Formula	Symmetry	Case	Functional	Result
cubic BeMn$_4$	Pm$\bar{3}$m, no. 221	-	DFT (r2SCAN)	atomic volume 15 Å³ per atom
monoclinic BiCs$_3$Hg$_2$Sn	P2$_1$/m, no. 11	-	DFT (r2SCAN)	volumetric mass density 5.75 g/cc; energy relative to the most stable decomposition products 65 meV/atom; E$_{coh}$ per atom 1.57 eV/atom
hexagonal Nb$_3$Se$_6$Te$_2$TiV	P6$_3$/mmc, no. 194	double counting: fixed, kelvin: 600	PBEsol+DMFT at 600 K with a fixed double counting	magnetic-ion contribution to the states at the poorer edge of the DMFT gap (0 if there is no gap or a wide band sets it) 0.00 %
Li2Mn3Si3O10	C2/c	-	hybrid DFT (HSE06)	atomic volume 11 Å³ per atom
(10$\bar{1}$1)-oriented hexagonal BFeIr$_2$ surface	P6$_3$/mmc, no. 194	-	DFT (r2SCAN)	E$_{vac}$ − E$_F$ 5.1 eV
(10$\bar{1}$0)-oriented hexagonal Ni$_5$Zn surface	P6$_3$/mcm, no. 193	-	DFT (r2SCAN)	surface energy 2.2 J m-2
Fe$_4$KSb$_{12}$ skutterudite	-	-	DFT (r2SCAN)	shear modulus 54 GPa; modulus of elasticity in tension 128 GPa
triclinic C$_2$F$_2$Ge$_5$	P1, no. 1	-	r²SCAN+rVV10	net magnetic moment μ 0.0 Bohr magnetons per atom